Calculated properties

BN [P-6m2, no. 187], two-dimensional crystal, 5 layers / LDA / electron affinity χ: 1.88 eV; vs experiment: BN (cubic, F-43m): electron affinity = -0.3 eV
1T-HfSe2 [P-3m1], sheet, 3 layers / LDA / electron affinity χ: 5.36 eV